According to r2SCAN meta-GGA, Ba2Hg5In [Pmmn, no. 59] has a bulk modulus B0 of 32 GPa.

At the r2SCAN meta-GGA level, Hf12TlC8Sb8 [R-3m, no. 166] shows a bulk modulus B0 of 58 GPa.

According to r2SCAN meta-GGA, Zn3Ta4O13 [P-1] has a bulk modulus B0 of 178 GPa.

At the r2SCAN meta-GGA level, BaSc2TiRu2Ge [P4/nmm, no. 129] shows a bulk modulus B0 of 66 GPa.

At the DFT-LDA level, Ca2Os3Zn [P63/mmc, no. 194] shows a bulk modulus B0 of 165 GPa.

At the r2SCAN meta-GGA level, Zr27O11 [P321, no. 150] shows a bulk modulus B0 of 148 GPa.

According to r2SCAN meta-GGA, Y2Ru2Sn [Immm, no. 71] has a bulk modulus B0 of 111 GPa.

According to r2SCAN meta-GGA, Li2Co12Ni7 [P-3m1] has a bulk modulus B0 of 177 GPa.

At the r2SCAN meta-GGA level, BeSi30N40 [Pm] shows a bulk modulus B0 of 246 GPa.

At the r2SCAN meta-GGA level, Re3B4 [P63/mmc, no. 194] shows a bulk modulus B0 of 353 GPa.

At the r2SCAN+rVV10 level, Ag2BeSiSe4 [I-4] shows a bulk modulus B0 of 64 GPa.

At the r2SCAN+rVV10 level, MoB6O12 [R-3] shows a bulk modulus B0 of 20 GPa.